First-principles data

a shorted capacitor of polar (Pca21) Hf0.5Zr0.5O2 (111) between Ru(0001) electrodes, 6 cation planes thick, ordered alloy, at -1% biaxial strain, hcp Ru strained to fit the film, abrupt single-domain model, polarization counted from cubic fluorite
functional: LDA on r2SCAN+rVV10 geometries
remark: the same calculation in HSE06 missed its lab check
Φ_n (P pointing away from the interface): 1.50 eV
E_C − E_F at the interface that the polarisation points towards: 1.70 eV
p-type Schottky barrier with polarisation pointing away from the interface: 2.49 eV
E_F − E_V at the interface that the polarisation points towards: 2.29 eV

short-circuited TiN(111)/Al0.67Sc0.33N(0001)/TiN(111) capacitor with a wurtzite film and Ti-terminated electrodes, 8 cation planes thick, ordered alloy with zigzag chains of the rarer cation, at +2% biaxial strain, rock-salt TiN strained to fit the film, abrupt single-domain model
functional: LDA on r2SCAN+rVV10 geometries
remark: the same calculation in HSE06 missed its lab check; a band edge may be pinned at the Fermi level
Φ_n (P pointing away from the interface): 0.28 eV
E_C − E_F at the interface that the polarisation points towards: 1.18 eV
p-type Schottky barrier with polarisation pointing away from the interface: 2.24 eV
E_F − E_V at the interface that the polarisation points towards: 1.34 eV

orthorhombic (Pca2_1) ZrO2(001) ferroelectric capacitor with Ti-terminated TiN(111) electrodes at zero bias, d = 6 cation planes, B1-phase TiN strained to be commensurate with the film, one domain, abrupt junctions, P referred to the cubic fluorite parent phase
functional: LDA on r2SCAN+rVV10 geometries
remark: the same calculation in HSE06 missed its lab check; the film is so thin that its interfaces distort its middle; a band edge may be pinned at the Fermi level
Φ_n (P pointing away from the interface): 0.51 eV
E_C − E_F at the interface that the polarisation points towards: 0.29 eV
p-type Schottky barrier with polarisation pointing away from the interface: 3.23 eV
E_F − E_V at the interface that the polarisation points towards: 3.45 eV

orthorhombic (Pca2_1) Hf0.5Zr0.5O2(001) ferroelectric capacitor with Ti-terminated TiN(111) electrodes at zero bias, 8 cation planes thick, ordered alloy, rock-salt TiN strained to fit the film, abrupt single-domain model, polarization counted from cubic fluorite, with Ti in place of all the outermost cations at its top interface, polarized away from the top interface
functional: LDA on r2SCAN+rVV10 geometries
remark: the same calculation in HSE06 missed its lab check; the film became distorted at an interface
Φ_n (P pointing away from the interface): 1.11 eV
E_C − E_F at the interface that the polarisation points towards: 0.37 eV
p-type Schottky barrier with polarisation pointing away from the interface: 2.85 eV
E_F − E_V at the interface that the polarisation points towards: 3.58 eV

a shorted capacitor of polar (Pca21) ZrO2 (001) between Re(0001) electrodes, 8 cation planes thick, hcp Re strained to fit the film, abrupt single-domain model, polarization counted from cubic fluorite
functional: r2SCAN+rVV10
remark: the same calculation in HSE06 missed its lab check; the electrode is strained by up to 6.0%
Φ_n (P pointing away from the interface): 1.51 eV
E_C − E_F at the interface that the polarisation points towards: 2.11 eV
p-type Schottky barrier with polarisation pointing away from the interface: 2.93 eV
E_F − E_V at the interface that the polarisation points towards: 2.33 eV

tetragonal P4mm PbTiO3(001) ferroelectric capacitor with Pt(001) electrodes under short-circuit boundary conditions, 16 cation planes thick, ending in TiO2 below and PbO above, fcc Pt strained to fit the film, abrupt single-domain model, polarized toward the top interface
functional: r2SCAN+rVV10
remark: the same calculation in HSE06 missed its lab check
Φ_n (P pointing away from the interface): 1.00 eV
E_C − E_F at the interface that the polarisation points towards: 0.94 eV
p-type Schottky barrier with polarisation pointing away from the interface: 1.05 eV
E_F − E_V at the interface that the polarisation points towards: 1.11 eV

short-circuited TaC(111)/GaN(0001)/TaC(111) capacitor with a wurtzite film and Ta-terminated electrodes, thickness 8 cation planes, NaCl-type TaC strained to the film, monodomain
functional: r2SCAN+rVV10
remark: the same calculation in HSE06 missed its lab check; an interface reacted; a band edge is near the Fermi level in r2SCAN+rVV10, so carriers may spill into the film; in GaN, electron barriers came out too high and hole barriers too low
Φ_n (P pointing away from the interface): 0.50 eV
E_C − E_F at the interface that the polarisation points towards: 0.19 eV
p-type Schottky barrier with polarisation pointing away from the interface: 1.83 eV
E_F − E_V at the interface that the polarisation points towards: 2.14 eV

ferroelectric Pca2_1 HfO2(001) film sandwiched between Mo(110) electrodes under short-circuit conditions, film thickness 6 cation planes, BCC Mo electrodes strained to the film, sharp interfaces, single domain, cubic fluorite reference for P
functional: LDA on r2SCAN+rVV10 geometries
remark: the same calculation in HSE06 missed its lab check; the film is so thin that its interfaces distort its middle
Φ_n (P pointing away from the interface): 1.62 eV
E_C − E_F at the interface that the polarisation points towards: 1.81 eV
p-type Schottky barrier with polarisation pointing away from the interface: 2.73 eV
E_F − E_V at the interface that the polarisation points towards: 2.54 eV

a shorted capacitor of polar (Pca21) Hf0.5Zr0.5O2 (001) between O-ended RuO2(100) electrodes, 8 cation planes thick, ordered alloy, rutile RuO2 strained to fit the film, abrupt single-domain model, polarization counted from cubic fluorite
functional: r2SCAN+rVV10
remark: the same calculation in HSE06 missed its lab check; sensitive to spin; the film became distorted at an interface
Φ_n (P pointing away from the interface): 3.73 eV
E_C − E_F at the interface that the polarisation points towards: 2.12 eV
p-type Schottky barrier with polarisation pointing away from the interface: 0.85 eV
E_F − E_V at the interface that the polarisation points towards: 2.46 eV

a shorted capacitor of wurtzite Al0.67Sc0.33N (0001) between Al(001) electrodes, 8 cation planes thick, ordered alloy with zigzag chains of the rarer cation, fcc Al strained to fit the film, abrupt single-domain model
functional: LDA on r2SCAN+rVV10 geometries
remark: the same calculation in HSE06 missed its lab check; an electrode reconstructed
Φ_n (P pointing away from the interface): 0.33 eV
E_C − E_F at the interface that the polarisation points towards: 0.86 eV
p-type Schottky barrier with polarisation pointing away from the interface: 2.51 eV
E_F − E_V at the interface that the polarisation points towards: 1.97 eV

parallel-plate capacitor of wurtzite-type Al0.67Sc0.33N(0001) with both Pt(111) plates grounded, 8 cation planes thick, ordered alloy with zigzag chains of the rarer cation, fcc Pt strained to fit the film, abrupt single-domain model, with 1/3 H added for each outermost cation at its top interface, polarized toward the top interface
functional: PBEsol on r2SCAN+rVV10 geometries
remark: the same calculation in HSE06 missed its lab check
Φ_n (P pointing away from the interface): 1.56 eV
E_C − E_F at the interface that the polarisation points towards: 1.81 eV
p-type Schottky barrier with polarisation pointing away from the interface: 1.30 eV
E_F − E_V at the interface that the polarisation points towards: 1.05 eV

a shorted capacitor of polar (Pca21) Hf0.5Zr0.5O2 (001) between Zr-ended ZrB2(0001) electrodes, 8 cation planes thick, ordered alloy, AlB2-type ZrB2 strained to fit the film, abrupt single-domain model, polarization counted from cubic fluorite
functional: r2SCAN+rVV10
remark: the same calculation in HSE06 missed its lab check; the film became distorted at an interface
Φ_n (P pointing away from the interface): 0.89 eV
E_C − E_F at the interface that the polarisation points towards: 0.48 eV
p-type Schottky barrier with polarisation pointing away from the interface: 3.70 eV
E_F − E_V at the interface that the polarisation points towards: 4.12 eV

short-circuited capacitor of tetragonal P4mm BaTiO3(001) with Ir-terminated IrAl(001) electrodes, 17 cation layers, BaO-terminated, CsCl-type IrAl strained to match the film, abrupt interfaces, single domain
functional: spin-polarized r2SCAN+rVV10 on geometries relaxed without spin
remark: the same calculation in HSE06 missed its lab check; the electrode is strained by up to 6.2%; carriers spilled into the film in r2SCAN+rVV10, so barriers and fields reflect a pinned band edge, not the interface
Φ_n (P pointing away from the interface): -0.32 eV
E_C − E_F at the interface that the polarisation points towards: 0.67 eV
p-type Schottky barrier with polarisation pointing away from the interface: 2.56 eV
E_F − E_V at the interface that the polarisation points towards: 1.58 eV

WSi2(110)/w-AlN(0001)/WSi2(110) heterostructure under short-circuit boundary conditions, 8 cation planes thick, tetragonal WSi2 strained to fit the film, abrupt single-domain model
functional: HSE06 band edges on the r2SCAN+rVV10 line-up
remark: this method missed its lab check; an electrode reconstructed
Φ_n (P pointing away from the interface): 2.78 eV
E_C − E_F at the interface that the polarisation points towards: 3.10 eV
p-type Schottky barrier with polarisation pointing away from the interface: 2.90 eV
E_F − E_V at the interface that the polarisation points towards: 2.58 eV

orthorhombic (Pca2_1) ZrO2(001) ferroelectric capacitor with N-terminated MoN(0001) electrodes at zero bias, MFM stack with abrupt interfaces, single-domain FE of 8 cation layers, NiAs-type MoN strained to the FE lattice, P counted from nonpolar cubic fluorite
functional: PBEsol with a finer k-mesh on r2SCAN+rVV10 geometries
remark: the same calculation in HSE06 missed its lab check; the electrode is strained by up to 7.6%; an electrode reconstructed
Φ_n (P pointing away from the interface): 1.43 eV
E_C − E_F at the interface that the polarisation points towards: 2.77 eV
p-type Schottky barrier with polarisation pointing away from the interface: 2.43 eV
E_F − E_V at the interface that the polarisation points towards: 1.09 eV

orthorhombic (Pca2_1) HfO2(111) ferroelectric capacitor with N-terminated MoN(0001) electrodes at zero bias, MFM stack with abrupt interfaces, single-domain FE of 6 cation layers, NiAs-type MoN strained to the FE lattice, P counted from nonpolar cubic fluorite
functional: r2SCAN+rVV10
remark: the same calculation in HSE06 missed its lab check; the electrode is strained by up to 5.9%; an electrode reconstructed
Φ_n (P pointing away from the interface): 3.43 eV
E_C − E_F at the interface that the polarisation points towards: 3.18 eV
p-type Schottky barrier with polarisation pointing away from the interface: 1.49 eV
E_F − E_V at the interface that the polarisation points towards: 1.74 eV